{"compound": "the reaction HCOOH* → HCOO* + H* on Mo(110) precovered with 1.7 (CH3)3CN per nm²", "system": "1.75 nm² cell", "method": "rev-vdW-DF2", "remark": "this method missed its lab check on clean surfaces' barriers; any barrier to entering the layer is left out; further bonds break past the saddle", "energy of the transition state relative to the gas-phase reactant [eV]": -1.29}
{"compound": "CH3CH2I* → CH3CHI* + H* on Ir(111) precovered with 2.9 PF3/nm²", "system": "1.03 nm² cell", "method": "rev-vdW-DF2", "remark": "this method missed its lab check on clean surfaces' barriers; any barrier to entering the layer is left out; further bonds break past the saddle", "energy of the transition state relative to the gas-phase reactant [eV]": -0.25}